## hafnon (HfO4Si), Ti substituting for Hf neighboring a missing O atom (Ti_Hf–v_O), charge +1, spin 1/2, about Cs symmetry, nucleus: Si with 4 O at 1.63 to 1.65 Å, 3.56 Å from the atom with the most spin
DD-PBE0 on HSE06 geometries results
remark: the isotropic part lacks core polarization
isotropic ²⁹Si hyperfine coupling a: -6.23 MHz
axial ²⁹Si hyperfine coupling b (A∥ = a + 2b): -0.61 MHz

## beta-Si3N4 (P63/m), Hg on Si's site, charge 0, spin 1, about Cs symmetry, nucleus: Si with 4 N at 1.71 to 1.74 Å, 4.19 Å from the atom with the most spin, mean of 2 alike
DD-PBE0 on HSE06 geometries results
remark: the isotropic part lacks core polarization
isotropic ²⁹Si hyperfine coupling a: 12.0 MHz
axial ²⁹Si hyperfine coupling b (A∥ = a + 2b): -0.31 MHz

## diamond cubic Si, substitutional Au impurity neighboring the Fe interstitial (Au_Si–Fe_i), charge +1, spin 1, about Cs symmetry, nucleus: Si with 4 Si at 2.34 to 2.36 Å, 5.93 Å from the atom with the most spin
HSE06 results
remark: may be spin-contaminated; the isotropic part lacks core polarization
isotropic ²⁹Si hyperfine coupling a: 7.27 MHz
axial ²⁹Si hyperfine coupling b (A∥ = a + 2b): 2.10 MHz

## β-CSi, Au substituting for Si (Au_Si), 3C polytype, charge +1, spin 1, about C1 symmetry, nucleus: Si with 4 C at 1.87 to 1.88 Å, 1.87 Å from the atom with the most spin
HSE06 results
remark: the ground state is unsure; the isotropic part lacks core polarization
isotropic ²⁹Si hyperfine coupling a: 10.4 MHz
axial ²⁹Si hyperfine coupling b (A∥ = a + 2b): 0.14 MHz

## hexagonal La2O3, Si substituting for La neighboring Sr substituting for La (Si_La–Sr_La), charge +1, spin 1/2, about C1 symmetry, nucleus: Si with 4 O at 1.65 to 1.67 Å, part of the defect, 3.4 Å from the atom with the most spin
DD-PBE0 on HSE06 geometries results
remark: a lower, rearranged state exists; the isotropic part lacks core polarization
isotropic ²⁹Si hyperfine coupling a: 2.76 MHz
axial ²⁹Si hyperfine coupling b (A∥ = a + 2b): -0.43 MHz

## monoclinic HfO2 (P21/c), Ca on Hf's site next to Si on Hf's site, charge -1, spin 1/2, about C1 symmetry, nucleus: Si with 5 O at 1.67 to 1.84 Å, part of the defect, 1.73 Å from the atom with the most spin
r²SCAN on HSE06 geometries results
remark: this charge is never the stable one; the isotropic part lacks core polarization
isotropic ²⁹Si hyperfine coupling a: 20.6 MHz
axial ²⁹Si hyperfine coupling b (A∥ = a + 2b): -0.34 MHz

## zinc-blende Si0.5Ge0.5 (No. 216), Ga substituting for Si neighboring Ga substituting for Si (Ga_Si–Ga_Si), an ordered alloy, charge -1, spin 1/2, about C2v symmetry, nucleus: Si with 4 Ge at 2.39 to 2.41 Å, 6.1 Å from the atom with the most spin, mean of 4 alike
PBEsol on HSE06 geometries results
remark: the cell is far too small for this state; the isotropic part lacks core polarization
isotropic ²⁹Si hyperfine coupling a: -1.33 MHz
axial ²⁹Si hyperfine coupling b (A∥ = a + 2b): -1.37 MHz

## Ge-I, substitutional N impurity neighboring a substitutional Si impurity (N_Ge–Si_Ge), at the measured lattice, charge 0, spin 1/2, about Cs symmetry, nucleus: Si with 1 N at 1.80 Å and 3 Ge at 2.42 to 2.50 Å, part of the defect, 3.8 Å from the atom with the most spin
HSE06 results
remark: the isotropic part lacks core polarization
isotropic ²⁹Si hyperfine coupling a: 2.09 MHz
axial ²⁹Si hyperfine coupling b (A∥ = a + 2b): -0.84 MHz